Simulation summary

| Crystal | Space group | System | Method | Result |
|---|---|---|---|---|
| Ir3Te5Se | Cm, #8 | -1.6% isotropic strain within the (010) plane | GGA-PBE | density of states within about 0.2 eV of the Fermi level 0.196 states/eV per atom; energy relative to the unstrained cell 7.114 meV/atom; mean in-plane stress, positive in tension -3.054 GPa |
| WSeTe | - | sheet, +1.5% uniaxial strain along a shortest lattice vector | vdW-DF2 | density of states within about 0.2 eV of the Fermi level 0.211 states/eV per atom; energy relative to the unstrained cell 1.279 meV/atom; uniaxial stress, positive in tension 0.816 N/m |